| Formula | Symmetry | Functional | Result | experiment |
|---|---|---|---|---|
| LiBe₂BS₄ | Pmn2₁, No. 31 | PBEsol | density ρ 2.36 g/cm^3 | - |
| alpha-Na₂MgPb | - | PBEsol | density ρ 4.07 g/cm^3; D(EF) 0.06 per eV per atom | - |
| Y2RhH2 | I4/mmm | r2SCAN | density ρ 6.25 g/cm^3; E_hull (compound itself excluded from the hull) 47 meV per atom; cohesive energy per atom 4.45 eV/atom; D(EF) 0.35 per eV per atom | - |
| Ca₂BrF₂ | I4/mmm, No. 139 | optB86b-vdW | density ρ 3.14 g/cm^3; E_hull (compound itself excluded from the hull) 63 meV per atom; D(EF) 0.11 per eV per atom | - |
| Li6BaPd2 | P6/mmm | r2SCAN | density ρ 3.65 g/cm^3; E_hull (compound itself excluded from the hull) 80 meV per atom; cohesive energy per atom 2.37 eV/atom; D(EF) 0.42 per eV per atom | - |
| FeNiP4 | Pc | r2SCAN | density ρ 5.00 g/cm^3; cohesive energy per atom 4.22 eV/atom | - |
| Nd₂MgPtO₆ | P2₁/c, No. 14 | r2SCAN | density ρ 8.23 g/cm^3; E_hull (compound itself excluded from the hull) -46 meV per atom | - |
| Dy₂Ni₂As | P6₃/mmc, No. 194 | r2SCAN | density ρ 8.67 g/cm^3; E_hull (compound itself excluded from the hull) 100 meV per atom; D(EF) 0.39 per eV per atom | - |
| β-molybdenum monoboride | Cmcm, No. 63 | r2SCAN | density ρ 8.61 g/cm^3; E_hull (compound itself excluded from the hull) 12 meV per atom; cohesive energy per atom 6.42 eV/atom; D(EF) 0.43 per eV per atom | density 8.4 g/cm³ (β) |
| K₂AgP | Cmcm, No. 63 | r2SCAN | density ρ 3.21 g/cm^3; E_hull (compound itself excluded from the hull) -42 meV per atom; cohesive energy per atom 2.44 eV/atom | - |
| As₄SeS₄ | C2/c, No. 15 | r2SCAN+rVV10 | density ρ 3.57 g/cm^3; E_hull (compound itself excluded from the hull) 42 meV per atom | - |
| La₃O₄Br | Amm2, No. 38 | r2SCAN | density ρ 5.59 g/cm^3; cohesive energy per atom 6.58 eV/atom | - |
| KBeB₃O₆ | R3, No. 146 | r2SCAN | density ρ 2.14 g/cm^3; E_hull (compound itself excluded from the hull) 54 meV per atom; cohesive energy per atom 6.27 eV/atom | - |
| Mg₅TaO₃N₃ | P31m, No. 157 | r2SCAN+rVV10 | density ρ 4.33 g/cm^3; E_hull (compound itself excluded from the hull) 147 meV per atom; cohesive energy per atom 5.42 eV/atom | - |
| ReAlB | Cmcm, No. 63 | r2SCAN+rVV10 | density ρ 11.18 g/cm^3; E_hull (compound itself excluded from the hull) 222 meV per atom; cohesive energy per atom 6.20 eV/atom; D(EF) 0.22 per eV per atom | - |
| Zr2TiSb | I-4 | r2SCAN | density ρ 6.72 g/cm^3; E_hull (compound itself excluded from the hull) 69 meV per atom; cohesive energy per atom 5.15 eV/atom; D(EF) 0.66 per eV per atom | - |